| crystal | symmetry | theory | EFG asymmetry (Co) | electric field gradient V_zz at Au [×10²¹ V/m²] | EFG asymmetry (Au) |
|---|---|---|---|---|---|
| orthorhombic CoPd4Au | Pmmm, No. 47 | r²SCAN | 0.54 | -3.23 | 0.84 |